Crystal, Case, Functional, Remark, Result
H-passivated Si(001)-(2×1), "reaction SiCl4(g) + H* → SiCl3* + HCl(g) (exchange with a surface group; the two bonds swap partners) at a surface Si atom, surface cell area 2.36 nm²", transition-state theory on ωB97M-V//r2SCAN+rVV10, not checked against measurements; another reaction may be faster, "log10 of the rate of crossing the barrier in s⁻¹ (from the gas at 1 Torr, per free site, 400 °C) -11.4; log10 of the rate of crossing the barrier in s⁻¹ (from the gas at 1 Torr, per free site, 600 °C) -8.1; log10 of the rate of crossing the barrier in s⁻¹ (from the gas at 1 Torr, per free site, 800 °C) -6.0; log10 of the rate of crossing the barrier in s⁻¹ (from the gas at 1 Torr, per free site, 1000 °C) -4.6; log10 of the rate constant of crossing the barrier in s⁻¹ (from the adsorbed state, 400 °C) -3.1; log10 of the rate constant of crossing the barrier in s⁻¹ (from the adsorbed state, 600 °C) 0.6"
"hydroxylated α-cristobalite SiO2(101) (single silanols, 4.9 OH/nm²)", "reaction O-H* + SiH2Me2 → O-SiHMe2* + H2 (first ligand exchange), 1.63 nm² surface cell", transition-state theory on HSE06-D3(BJ)//r2SCAN+rVV10 with a ωB97M-V cluster correction, r2SCAN+rVV10 missed its lab check on barriers, "log10 of the rate of crossing the barrier in s⁻¹ (from the gas at 1 Torr, per free site, 100 °C) -16.2; log10 of the rate of crossing the barrier in s⁻¹ (from the gas at 1 Torr, per free site, 200 °C) -12.5; log10 of the rate of crossing the barrier in s⁻¹ (from the gas at 1 Torr, per free site, 300 °C) -10.1; log10 of the rate of crossing the barrier in s⁻¹ (from the gas at 1 Torr, per free site, 400 °C) -8.3; log10 of the rate constant of crossing the barrier in s⁻¹ (from the adsorbed state, 100 °C) -10.2; log10 of the rate constant of crossing the barrier in s⁻¹ (from the adsorbed state, 200 °C) -5.5"
ZnF2(110) surface, "ligand transfer F* + SOCl2 → Cl* + SOFCl, which hands Cl to a top Zn atom (originally bonded to 5 F), surface unit cell of 1.65 nm²", transition-state theory on HSE06-D3(BJ)//r2SCAN+rVV10, r2SCAN+rVV10 missed its lab check on barriers; a lower path may exist, "log10 of the rate of crossing the barrier in s⁻¹ (from the gas at 1 Torr, per free site, 150 °C) 0.7; log10 of the rate of crossing the barrier in s⁻¹ (from the gas at 1 Torr, per free site, 250 °C) 0.7; log10 of the rate of crossing the barrier in s⁻¹ (from the gas at 1 Torr, per free site, 350 °C) 0.8; log10 of the rate constant of crossing the barrier in s⁻¹ (from the adsorbed state, 150 °C) 3.1; log10 of the rate constant of crossing the barrier in s⁻¹ (from the adsorbed state, 250 °C) 5.0; log10 of the rate constant of crossing the barrier in s⁻¹ (from the adsorbed state, 350 °C) 6.3"
slab of Ge(110) whose top-layer atoms are each capped with one H, "etch step (*Ge)(*GeH)Ge(OH)2 + H2O(g) → (*Ge)Ge(OH)3 + *GeH2 (H2O breaking the Ge-Ge chain bond; once the site has reacted with 1 H2O), 1.36 nm² supercell", transition-state theory on RPBE//r2SCAN+rVV10, r2SCAN+rVV10 missed its lab check on barriers, "log10 of the rate of crossing the barrier in s⁻¹ (from the gas at 1 Torr, per free site, 25 °C) -26.6; log10 of the rate of crossing the barrier in s⁻¹ (from the gas at 1 Torr, per free site, 250 °C) -14.2; log10 of the rate of crossing the barrier in s⁻¹ (from the gas at 1 Torr, per free site, 600 °C) -7.5; log10 of the rate constant of crossing the barrier in s⁻¹ (from the adsorbed state, 25 °C) -18.3"